Simulation summary

With LDA+U, we obtain for La2NiAlO6 (space group R-3) (spins ferromagnetic) a total magnetic moment per atom of 0.10 μB per atom.
Calculations on vacancy-ordered double perovskite cesium tellurium bromide (uniaxial [001] strain of +0.75%) with PBEsol yield an electron effective mass m* of 0.39 m₀.
With RPA@r2SCAN, we obtain for monoclinic MgHf$_2$N (magnesium hafnium nitride) (space group C2/m, monoclinic) a formation enthalpy of -0.83 eV per atom.
Calculations on trigonal Zn$_2$PbSSe$_2$ (space group P3m1, trigonal) with r2SCANh yield a calculated bandgap energy of 0.24 eV.
With PBEsol, we obtain for monoclinic Ga$_3$Cu$_2$NiZrSc$_2$ (space group Cm, monoclinic) a D(E) averaged from about 0.4 eV below to about 0.4 eV above E$_F$ of 0.518 states/eV per atom and an energy difference ΔE with respect to the Amm2 ordered configuration of -0.776 meV atom⁻¹.
With evGW@r2SCAN, we obtain for monoclinic Sr$_2$Pb$_3$O$_8$ (strontium lead oxide) (space group C2/m, monoclinic) (in the unit cell of Sr$_2$Sn$_3$O$_8$) a calculated bandgap energy of 3.50 eV.
With r2SCAN+D3(BJ), we obtain for monoclinic ZrHfSeO$_5$ (space group Pm, monoclinic) (uniaxial [010] strain of -1%) a mean atomic volume of 13.2 Å³ per atom.
Calculations on hexagonal Co$_3$Si (cobalt silicide) (space group P6$_3$/mmc, hexagonal) with PBEsol yield a mean atomic volume of 10.3 Å³ per atom.
With PBEsol, we obtain for monoclinic CsCr$_5$Se$_8$ (cesium chromium selenide) (space group C2/m, monoclinic) (1.5 GPa) a mean atomic volume of 20.7 Å³ per atom.
Calculations on IrRu7 (space group Fm-3m) with LDA yield a D(E) averaged from about 0.2 eV below to about 0.2 eV above E$_F$ of 1.006 states/eV per atom.
Calculations on rhombohedral HfTa$_3$Nb$_3$C$_7$ (hafnium tantalum niobium carbide) (space group R3m, rhombohedral) (5 GPa) with r2SCAN yield a lattice parameter along the a axis of 3.163 Å, a lattice parameter c of 54.23 Å, a theoretical density of 11.50 g/cm^3, an average nearest-neighbor distance of 2.225 Å, a smallest first-neighbour distance of tantalum of 2.211 Å and a maximum distance from Ta to its first-shell neighbors of 2.236 Å.
With B3PW91, we obtain for triclinic C$_2$H$_8$ClNOGe (space group P-1, triclinic) (in the unit cell of C$_2$H$_8$ClNOSi) a calculated bandgap energy of 5.89 eV.